Simulation summary

LDA run on Zr5Ru3 (space group P4/mmm) finished: formation enthalpy = -0.47 eV atom⁻¹
GGA-PBEsol run on SnSiS2Se2 (space group No. 5) finished: formation enthalpy = -0.43 eV atom⁻¹
LDA run on Pt3Zn (space group I4/mmm) finished: formation enthalpy = -0.26 eV atom⁻¹
RPA@r2SCAN run on LiTiPtAl (space group F-43m) finished: formation enthalpy = -0.87 eV atom⁻¹